1. epsilon-FeO₂H: r²SCAN+U average electron effective mass 3.90 m_0
2. NpRb₂CsBr₆ (P2₁/c): r²SCAN+U energy above the convex hull 28 meV atom⁻¹, ρ 3.97 g/cc
3. Ir₃MnTi₄ (I4/mmm): r2SCAN meta-GGA elastic tensor component C11 316 GPa, elastic tensor component C12 140 GPa, elastic tensor component C13 206 GPa, elastic tensor component C33 255 GPa, elastic tensor component C44 95.1 GPa, elastic tensor component C66 102 GPa
4. Tl2MnBr2Cl2 (C2/m): r²SCAN+U+rVV10 shifted to the HSE06 gap long-wavelength refractive index 2.05, optical dielectric constant 4.22, refractive index at 589 nm 2.12, Δn (long-wavelength limit) 0.063, birefringence at a wavelength of 589 nm 0.073, Abbe number (ν_d) 21
5. Pd₂CoTi₃ (P4/mmm): r²SCAN + SOC orbital magnetic moment of cobalt with spins along c 0.041 μ_B, orbital magnetic moment of palladium with spins along c 0.001 μ_B, orbital moment of Co for a-axis magnetisation 0.042 μ_B, orbital moment of Pd for a-axis magnetisation -0.002 μ_B
6. VC₁₀O₆N₃H₈ (C2): r²SCAN+rVV10 shifted to the HSE06 gap long-wavelength refractive index 1.85, optical dielectric constant 3.42, refractive index at 589 nm 1.90, Δn (long-wavelength limit) 0.280, birefringence at a wavelength of 589 nm 0.312, Abbe number (ν_d) 22
7. C₁₂H₃₂Er₂O₂₂ (P1̄): r²SCAN+rVV10 average QTAIM atomic volume of Er 11.9 Å³, average QTAIM atomic volume of H 3.4 Å³, average QTAIM atomic volume of C 6.7 Å³, average QTAIM atomic volume of O 16.2 Å³
8. NiY₂Si (P2₁/m): r2SCAN meta-GGA Ni-site V_zz 8.56 ×10²¹ V/m², Ni quadrupolar asymmetry parameter η_Q 0.40, magnitude of the Ni quadrupole coupling constant 33.5 MHz, maximum nickel nuclear quadrupole resonance (NQR) frequency 17.2 MHz, Si-site V_zz 0.73 ×10²¹ V/m², Si quadrupolar asymmetry parameter η_Q 0.97
9. CuMg14NiO16 (P4/mmm): r²SCAN+U shifted to the HSE06 gap threshold energy for direct absorption of 1 per micrometer 3.10 eV, computed E_onset − E_g 0.08 eV, threshold energy for direct absorption of 10 per micrometer 3.10 eV, direct contribution to the absorption coefficient at 589 nm 0.00 per μm, ideal solar cell efficiency for a 0.5 μm thick absorber with direct absorption only 1.9 %
10. Ga₄PtRh₃Sr₂ (P4̄m2): r2SCAN meta-GGA mean net atomic charge of Sr from Bader analysis 1.41 e, mean net atomic charge of Rh from Bader analysis -0.97 e, mean net atomic charge of Pt from Bader analysis -1.09 e, mean net atomic charge of Ga from Bader analysis 0.29 e
11. Zn₂Dy (Imma): r2SCAN meta-GGA abs. cross section per particle volume (small sphere in water, 400–700 nm) 24 μm²/μm³, abs. cross section per particle volume (small sphere in water, 700–1350 nm) 5.8 μm²/μm³
12. Sc₃SbN₂ (P6₃/mmc): r2SCAN meta-GGA DOS(E_F) 0.40 per eV per atom
13. Bi₃IrBa (Pmn2₁): r²SCAN+rVV10 reflectivity (450 nm) 49 %, reflectivity (550 nm) 48 %, reflectivity (633 nm) 49 %, reflectivity (650 nm) 49 %
14. Rh₄FeV₄ (I4/mmm): r2SCAN meta-GGA B_0 224 GPa
15. Ga₂Ru₂Y₂C (C2/m): r2SCAN meta-GGA elastic tensor component C46 -0.1 GPa
16. Pt₂LaBa (P4/mmm): r2SCAN meta-GGA Fermi-level density of states g(E_F) in the presence of SOC 0.47 per eV per atom